First-principles data

According to DD-r²SCANH, Be2Ge2P3As [No. 5] has a calculated electronic band gap of 1.49 eV.